{"formula": "SrGa2Si2O8 feldspar", "case": "substitutional Pm impurity at the Sr site", "xc": "r²SCAN with HSE06 band edges", "number of unpaired spins in the +1 charge state (4f electrons not counted)": 0.00, "number of unpaired spins in the 0 charge state (4f electrons not counted)": 1, "number of unpaired spins in the -1 charge state (4f electrons not counted)": 0.00}
{"formula": "Ti2TaO6", "sg": "P42nm", "case": "(110) surface, ending in 3 O over Ti4Ta2O6, from the bulk band edges", "xc": "r²SCAN+U", "E_vac − E_VBM [eV]": 5.15}
{"formula": "Al2Te5", "sg": "#12", "case": "interstitial H", "xc": "r²SCAN+rVV10 with HSE06 band edges", "trap level E_t − E_v (+1/-1) [eV]": 0.48, "trap depth E_c − E_t (+1/-1) [eV]": 0.95}
{"formula": "TlSbP2Se6", "sg": "P21", "case": "Br on Se's site, site 2a at 0.34 0.41 0.99, in the growth that favours it most", "xc": "r²SCAN+rVV10 with HSE06 band edges", "formation energy (E_F = E_g/2) [eV]": 0.95}